DFT results

## Rb$_2$Cu$_2$Cl$_3$Br$_3$ [Cm], -1% uniaxial strain parallel to [100]
GGA-PBEsol results
lattice parameter a: 12.02 Å
unit-cell edge length b: 6.909 Å
unit-cell parameter c: 6.157 Å
mass per unit volume: 4.182 g/cm^3
avg. NN distance r$_{NN}$: 2.567 Å
shortest center-to-vertex distance in the Cl coordination polyhedron: 2.297 Å

## lanthanum palladium nickel antimonide (La$_2$Pd$_7$Ni$_2$Sb$_3$) [Cmcm]
GGA-PBE results
lattice parameter a: 13.72 Å
unit-cell edge length b: 7.956 Å
unit-cell parameter c: 9.658 Å

## hafnium zirconium nitride (Hf$_3$ZrN$_2$) [Amm2], at 20 gigapascals
r²SCAN results
lattice parameter a: 3.172 Å
unit-cell edge length b: 7.301 Å
unit-cell parameter c: 7.378 Å
mass per unit volume: 12.72 g/cm^3
avg. NN distance r$_{NN}$: 2.160 Å
shortest center-to-vertex distance in the Zr coordination polyhedron: 2.191 Å

## MnSb$_2$F$_{12}$, atomically thin sheet, uniaxial strain ε$_{yy}$ = +1.5%, y in-plane and ⊥ shortest lattice vector
r²SCAN results
lattice parameter a: 5.086 Å
unit-cell edge length b: 5.601 Å
avg. NN distance r$_{NN}$: 1.911 Å
z$_{max}$ − z$_{min}$ of the atomic positions: 7.350 Å
shortest center-to-vertex distance in the Mn coordination polyhedron: 2.113 Å
longest Mn bond length in the first coordination shell: 2.126 Å